With LDA, we obtain for a neutral Al-on-Ga antisite (site 1 of 5) in monoclinic ordered In0.125Ga0.625Al0.25P [#6] (32-site supercell) a computed largest eigenvalue gap in the neighborhood of the Fermi level of 1.345 eV and a computed electronic gap between occupied and empty levels of 1.345 eV.
Calculations on H substituting for F (site 3 of 3) in UOF4 [R3m] (1 in 24) with HSEsol yield a computed largest eigenvalue gap in the neighborhood of the Fermi level of 3.112 eV and a computed electronic gap between occupied and empty levels of 3.112 eV.
With HSE06, we obtain for a neutral O vacancy defect (site 2 of 3) in monoclinic RbSO2H [#12] (40-site supercell) a computed largest eigenvalue gap in the neighborhood of the Fermi level of 4.511 eV and a computed electronic gap between occupied and empty levels of 4.511 eV.
With HSE06, we obtain for a substitutional Mg impurity at the In site in spinel cadmium indate [#227] (dopant: Mg, 6.25%) a computed largest eigenvalue gap in the neighborhood of the Fermi level of 2.193 eV, a computed electronic gap between occupied and empty levels of 0.205 eV, a total spin moment m_s of the cell of 1 μ_B and a maximum atom-resolved spin moment of 0.122 μ_B.